Calculated properties

* Sc5Si6 in P2/m, Hf substituting for Sc (site 2 of 3), 1 in 20: r2SCAN electronic density of states near the Fermi level (within about 0.4 eV) 0.404 states/eV per atom
* O8TiVW2 in P2/m: r2SCAN+D3(BJ) (remark: not the ground state) electronic density of states near the Fermi level (within about 0.4 eV) 0.376 states/eV per atom, near-EF spin polarization 41.23 %, maximum site-projected spin moment 1.738 μ_B
* As2CuNiSr2 in P-6m2, neutral Cu-on-As antisite (next to 3 Cu), simulation box of 24 atoms: PBEsol (remark: doubtful) electronic density of states near the Fermi level (within about 0.4 eV) 0.396 states/eV per atom
* perovskite EuH3Li, Na at the Li position, 1 of 7 replaced: HSE03 electronic density of states near the Fermi level (within about 0.4 eV) 0.004 states/eV per atom, net spin magnetization integrated over the cell 49 μ_B, maximum site-projected spin moment 6.882 μ_B